HSE06-D3(BJ)//r²SCAN+rVV10 gives the reaction Mo(CO)2(NO)* + H2 → Mo(CO)(NO)(H2)* + CO on amorphous SiO2 with 4.1 OH per nm², carrying the product of O-H* + Mo(MeCp)(CO)2(NO) → O-Mo(CO)2(NO)* + MeCpH (1.45 nm² surface unit cell) (remark: not checked against measurements; one patch of a glass that a learned potential made; the slab has a lower form) an E(adsorbed products) − E(separated reactants) of 1.12 eV, an energy of the separated products relative to the separated reactants of 1.33 eV and a product desorption energy of 0.20 eV.

transition-state theory on optB88-vdW//r²SCAN+rVV10 gives the reaction MoO2Cl2 → MoO2Cl2* (between the inhibitors) at a full inhibitor layer of butylsilane (bound by SiH3(nBu) → SiC4H11* + ½ H2; 5.6 per nm²) on bare TiN(100) surface (lateral cell area 1.78 nm², under 10 Pa of gas) (remark: not checked against measurements; from a constrained structure, not a true saddle; the reference layer relaxed to a lower form; the top may be a constrained point on the way into the layer; with estimated vibrations) an Arrhenius Ea of the reaction from the adsorbed state at 400 °C of 3.14 eV, a log k (base 10, k in s⁻¹) for the surface reaction from the adsorbed state at 400 °C of -11.3, a log kb (base 10, backward reaction, s⁻¹) at 400 °C of -32.4 and a log10 of the reactive sticking coefficient at 400 °C of -26.0.

transition-state theory on optB88-vdW//r²SCAN+rVV10 predicts that tetraisopropoxohafnium adsorbed on a full inhibitor layer of bis(dimethylamino)dimethylsilane (bound by SiMe2(NMe2)2 + H* → SiC4H12N* + C2H7N; 1.7 per nm²), less one molecule per cell, on amorphous HfO₂ with 6.7 OH per 100 Å² of surface (1.19 nm² surface unit cell) (remark: not checked against measurements; crowded by its periodic images; one patch of a glass that a learned potential made; with estimated vibrations) has an activation energy of non-dissociative desorption at 250 °C (Arrhenius) of 2.10 eV, a log10(k_des/s⁻¹) for molecular desorption at 150 °C of -1.2, a log10(k_des/s⁻¹) for molecular desorption at 250 °C of 3.6 and a log10(k_des/s⁻¹) for molecular desorption at 350 °C of 6.8.

transition-state theory on rev-vdW-DF2//r²SCAN+rVV10 predicts that the reaction Ru(chd)(CO)3 → Ru(chd)(CO)2* + CO* (Ru(chd)(CO)3 = tricarbonyl(1,3-cyclohexadiene)ruthenium) at a full inhibitor layer of butanethiol (bound by BuSH → C4H9S* + ½ H2; 6.1 per nm²), less one molecule per cell, on bare Cu(111) (1.48 nm² cell, gas at 10 Pa) (remark: not checked against measurements; with estimated vibrations) has a log k (base 10, k in s⁻¹) for the surface reaction from the adsorbed state at 250 °C of -14.8.

transition-state theory on ωB97M-V//r²SCAN+rVV10 gives WOCl4 adsorbed on a full inhibitor layer of (dimethylamino)trimethylsilane (bound by SiMe3(NMe2) + H* → SiC3H9* + C2H7N; 2.7 per nm²), less one molecule per cell, on amorphous Al₂O₃ with 7.2 OH per 100 Å² of surface (1.11 nm² surface unit cell) (remark: not checked against measurements; one patch of a glass that a learned potential made; the adsorbed precursor has a lower state, perhaps behind a barrier; the slab has a lower form; with estimated vibrations) an activation energy of non-dissociative desorption at 400 °C (Arrhenius) of 1.43 eV, a log10(k_des/s⁻¹) for molecular desorption at 250 °C of 3.9, a log10(k_des/s⁻¹) for molecular desorption at 400 °C of 7.0 and a log10(k_des/s⁻¹) for molecular desorption at 550 °C of 8.9.

r²SCAN+rVV10 gives bis(ethylcyclopentadienyl)ruthenium adsorbed on a full inhibitor layer of aniline (bound by aniline → C6H6N* + ½ H2; 3.3 per nm²), less one molecule per cell, on bare Ru(10-10) (0.92 nm² cell) (remark: crowded by its periodic images; r2SCAN+rVV10's magnetism here may be an artefact) a shortest H–Ru distance between the molecule and the surface (H in the molecule, Ru in the surface) of 2.41 angstrom, a vertical position of the precursor's Ru atom relative to the topmost non-hydrogen atom of the unperturbed layer, positive above of 2.6 angstrom and a net Bader charge of the adsorbed molecule of -0.01 e.

transition-state theory on r²SCAN+rVV10 gives the reaction [C2H5O]* + Ru(EtCp)2 → EtCp* + [C2H5O]Ru(EtCp) (Ru(EtCp)2 = bis(ethylcyclopentadienyl)ruthenium) at a full inhibitor layer of ethanol (bound by EtOH + OH* → C2H5O* + H2O; 3.4 per nm²) on amorphous MoO3 with 4.1 OH per nm² (a model of molybdenum's native oxide) (1.46 nm² cell, gas at 10 Pa) (remark: not checked against measurements; from a constrained structure, not a true saddle; its electronic state is in doubt; one patch of a glass that a learned potential made; the products lie above the transition state; with estimated vibrations) a log10(ν / s⁻¹) of the reaction out of the adsorbed state at 250 °C of 13.2.

rev-vdW-DF2//r²SCAN+rVV10 predicts that tetrakis(dimethylamido)hafnium adsorbed on a full inhibitor layer of acetic acid (bound by AcOH + OH* → C2H3O2* + H2O; 4.5 per nm²) on hydroxylated m-ZrO₂(1̄11) with 4.5 bridging OH/nm² (1.33 nm² surface unit cell) (remark: not checked against measurements) has a molecular adsorption energy (negative if bound) of -0.64 eV.

transition-state theory on r²SCAN+rVV10 gives the reaction MoF6 → MoF5* + F* (with one of the surface's O pulled off it and onto the Mo) on amorphous InGaZnO4 with 6.9 OH per nm² (1.16 nm² cell, gas at 10 Pa) (remark: this method missed its lab check on sticking probabilities; a lower, reacted state exists; an approximate top, which may be no true saddle; includes a rearrangement of the surface; one patch of a glass that a learned potential made; other bonds change too; the product can fall back, so it assumes a further step that takes 1 s; the saddle covers only part of the step; the saddle may be that of another motion; the slab has a lower form; with estimated vibrations) a log10 of the site-normalized net reaction rate in s⁻¹ at 150 °C, with competing channels neglected of 0.9, a log10 of the site-normalized net reaction rate in s⁻¹ at 250 °C, with competing channels neglected of 1.0, a log10 of the site-normalized net reaction rate in s⁻¹ at 350 °C, with competing channels neglected of 1.1 and a log10 of the site-normalized net reaction rate in s⁻¹ at 450 °C, with competing channels neglected of 1.1.

transition-state theory on optB88-vdW//r²SCAN+rVV10 gives the reaction HfCl4 → HfCl3* + Cl* at a full inhibitor layer of 1,2-ethanedithiol (bound by ethanedithiol → C2H5S2* + ½ H2; 3.4 per nm²), less one molecule per cell, on W(110) (clean surface) (lateral cell area 1.48 nm², under 10 Pa of gas) (remark: not checked against measurements; an unconfirmed saddle; with estimated vibrations) an Arrhenius Ea of the reaction from the adsorbed state at 250 °C of 0.38 eV, a log k (base 10, k in s⁻¹) for the surface reaction from the adsorbed state at 250 °C of 9.5, a log kb (base 10, backward reaction, s⁻¹) at 250 °C of 12.7 and a log10 of the site-normalised forward rate (s⁻¹) at 250 °C, reverse step neglected of 4.1.

transition-state theory on r²SCAN+rVV10 predicts that the reaction [C4H11O3Si]H* + MoCl5 → [C4H11O3Si]MoCl4* + HCl at a full inhibitor layer of butyltrihydroxysilane (bound by Si(nBu)(OH)3 → SiC4H11O3* + ½ H2; 5.2 per nm²) on Mo(110) (clean surface) (lateral cell area 1.54 nm², under 10 Pa of gas) (remark: not checked against measurements; an unconfirmed saddle; each molecule is taken to wait as the bound ion; the adsorbed precursor is ionized, so this holds only at about one per cell; the reference layer relaxed to a lower form; with estimated vibrations) has an Arrhenius Ea of the reaction from the adsorbed state at 400 °C of 1.47 eV, a log10(ν / s⁻¹) of the reaction out of the adsorbed state at 400 °C of 12.0 and a log k (base 10, k in s⁻¹) for the surface reaction from the adsorbed state at 400 °C of 1.0.

rev-vdW-DF2//r²SCAN+rVV10 gives the reaction MoH(C5H5)2* + H2 → MoH2(C5H5)* + CpH on β-Si3N4(0001) with 6.0 OH and 6.0 NH per nm², carrying the product of O-H* + MoCp2H2 → O-MoH(C5H5)2* + H2 (1.50 nm² cell) (remark: not checked against measurements; the gaseous product is hardly bound there; the slab has a lower form) an E(adsorbed products) − E(separated reactants) of 1.95 eV.